DFT results

* CuZnAl (space group P2₁/m, no. 11): r2SCAN meta-GGA interband ε2 (3 eV) 18, interband ε2 (5 eV) 5.2